Simulation summary

Crystal & Symmetry & Theory & Remark & Result \\
\hline
PdRuSi & P4/nmm & hybrid DFT (HSE06) & doubtful: it relaxed to a cell whose proportions differ from the given one's by over 8% & calculated energy band gap 0.00 eV \\
YTi2AlC & P4/mmm & PET-OMAD-S (machine-learned potential) & - & Debye characteristic temperature from elastic data 551.1 K \\
K3BrCl2F6 & C2/m & DFT (r2SCAN) & - & conduction-band effective mass 1.24 mₑ \\
GaLuAg2Se4 & I-4 & PET-MAD-S 1.6 (machine-learned potential) & - & isotropic shear modulus μ (Hill approximation) 10.56 GPa; polycrystalline Young's modulus (Hill) 29.59 GPa; second-order elastic constant C11 57.64 GPa; second-order elastic constant C12 44.64 GPa; second-order elastic constant C13 45.99 GPa; second-order elastic constant C33 62.55 GPa \\